Simulation summary

At the PW91 level, orthorhombic ZrTiO4 [Cmmm] (remark: doubtful: it includes the strain energy of another functional's geometry) shows a formation energy of -3.23 eV atom⁻¹. In the lab, ZrTiO4 (Pbcn) shows a formation enthalpy of -2024.1 kJ/mol (298 K).
According to SevenNet-0 (machine-learned potential), trigonal ZnGe2SnO5 [P3m1] (remark: doubtful: it includes the strain energy of another functional's geometry) has a formation energy of -1.18 eV atom⁻¹.
At the RPBE level, trigonal HgCdO2 [P3m1] shows a formation energy of -0.44 eV atom⁻¹.
At the MACE-MPA-0 (machine-learned potential) level, hexagonal Zn5Ca [P6/mmm] shows a formation energy of -0.23 eV atom⁻¹. Experiment gives Zn5Ca (P6/mmm) a formation enthalpy of -0.2386 eV/atom (ξ).